Compound, Theory, Remark, Gibbs free energy change on adsorption (harmonic) at 200 °C and 10 Pa [eV], Gibbs free energy change on adsorption (harmonic) at 300 °C and 10 Pa [eV], Gibbs free energy change on adsorption (harmonic) at 400 °C and 10 Pa [eV]
MoOBr adsorbed on Mo(321), optB88-vdW//rev-vdW-DF2, "the same calculation in rev-vdW-DF2 missed its lab check on binding energies; some starts fell apart, so it may be short-lived", -5.45, -5.16, -4.86
CH3CH2CH3 adsorbed on Si-terminated hexagonal MoSi2(10-11), rev-vdW-DF2, this method missed its lab check on binding energies, 0.73, 0.94, 1.15
RhCl3* on Rh(111), rev-vdW-DF2, "this method missed its lab check on binding energies; some starts fell apart, so it may be short-lived", -3.54, -3.27, -3.00